First-principles data

| compound | symmetry | system | theory | elastic modulus C13 [GPa] | elastic modulus C33 [GPa] | elastic modulus C44 [GPa] | Poisson's ratio (Voigt–Reuss–Hill average) | longitudinal sound speed in the polycrystalline material [km s⁻¹] | speed of sound (shear waves, polycrystal) [km s⁻¹] |
|---|---|---|---|---|---|---|---|---|---|
| Lu₂O | P3̄m1 | - | r2SCAN meta-GGA | 66.02 | 169.4 | 54.36 | 0.261 | 3.995 | 2.272 |
| Sr₂CdZnO₂Se₂ | P3m1 | fixed Sr₂CdZnO₂S₂ cell | DFT (PBEsol) | 62.92 | 97.35 | 32.62 | 0.347 | 4.606 | 2.231 |
| Ti2NbAl | P4/mmm | on the lattice of Ti2MoAl | DFT (PBEsol) | 113.2 | 220.7 | 73.46 | 0.324 | 6.398 | 3.263 |
| infinite-layer SrCuO₂ | - | - | r2SCAN meta-GGA | 48.18 | 179.9 | 55.23 | 0.255 | 6.187 | 3.547 |